Calculated properties

| crystal | space group | case | method | calculated band gap [eV] |
|---|---|---|---|---|
| ordered AlAs<sub>0.25</sub>Sb<sub>0.75</sub> | P3m1 | +3% [0001] uniaxial strain, lateral dimensions fixed | PBE0 | 1.51 |